Formula  System  Theory  Remark  Integrated s spin density within the atom's PAW sphere [electrons]  p contribution to the atom's net spin in its projector augmented-wave (PAW) sphere [electrons]  Local d spin magnetization in the PAW sphere [electrons]
low-density non-crystalline InGaZnO₄ (mass density 5.53 g/cm³)  Ga atom (neighbours O at 1.82, 1.86 and 1.86 Å; H at 1.58 Å; nearest metal Zn at 3.13 Å; 1.58 Å from the defect) at an O vacancy holding one H (charge 0; as H on metal; the missing O was bonded to 1 In and 2 Ga; nearest metals Ga at 1.7 Å, In at 2.3 Å, Ga at 2.5 Å, Ga at 3.5 Å and Zn at 3.6 Å)  HSE06 on r2SCAN geometries  a learned potential made the glass; it may ionize in a larger cell; this form is never the stable one in HSE06  0.006  0.009  0.003